Simulation summary

Q: What does PBE+U give for Ca2LuCoO5 (Ima2)?
A: The magnetic moment per atom is 0.0 μB/atom.

Q: What does PBEsol give for NiTi3 (R-3m, rhombohedral) (fixed NiAl3 cell)?
A: The ρλ figure of merit for basal-plane transport is 6.555 10⁻¹⁶ Ω m² and the ρ_0 × λ (∥ c) is 17.00 10⁻¹⁶ Ω m².

Task: estimate the PBEsol result for MgZnTe2 (P3m1, trigonal) (under biaxial strain of -0.8% in the (0001) plane) (remark: doubtful).
Answer: ε(0) 10

Task: estimate the r²SCAN result for SrPd2As2 (I4/mmm, tetragonal) (external pressure of 2 GPa).
Answer: minimum optical phonon frequency ω_min at the Γ point (imaginary modes negative) 40.20 cm-1